compound, space group, theory, computed band gap [eV]
ordered Ba0.5Sr0.5In, "Fm-3m, cubic", r²SCAN, 0.00
Rb2Ge3Br8, "C2/m, monoclinic", HSE, 3.42
TiFePt2, "I4/mmm, tetragonal", r²SCAN, 0.00
SnBi2Po4, "R-3m, rhombohedral", HSE, 0.00
Ca12MgZn5, "Immm, orthorhombic", r²SCAN, 0.00
C18H16FNO2S2, "P-1, triclinic", HSE, 4.16
LiMnFeF6, P321, HSE, 3.16
Rb2KCdCl5, "Immm, orthorhombic", HSE, 4.95
LiHfSnS4, Imma, r²SCAN, 0.00
FePdP6, "C2/m, monoclinic", r²SCAN, 0.00
Ca2Zr7O16, "R-3, rhombohedral", GW (G0W0@r2SCAN), 6.01
LuThPt2, "Amm2, orthorhombic", r²SCAN, 0.00